First-principles data

GGA-PBE run on TaNbP2 (Pmma) finished: formation energy = -0.6 eV/atom
GGA-PBEsol run on rhombohedral Ti2O3 (R-3c), fixed In2O3 cell finished: mean distance to the nearest neighbour = 2.038 Å, mean distance from the Ti site to its 6 nearest neighbours = 2.164 Å